Simulation summary

monoclinic Pb<sub>3</sub>Zn<sub>4</sub>Se<sub>7</sub> (Cm, no. 8)
functional: PBEsol
enthalpy of formation: -0.5 eV per atom